r2SCAN+rVV10 predicts that one Au adatom on strained Cu(100) (εxx = εyy = +1.5%) (remark: this method missed its lab check on metal adatoms) has an adsorption energy from the free atom (negative if bound) of -3.808 eV.